DFT results

Formula & Symmetry & System & Theory & RPBE-calculated carbon adsorption energy ΔE_C* [eV] \\
\hline
Zr4PTe5 & C2/m & (1 0 0) slab & RPBE & 4.21 \\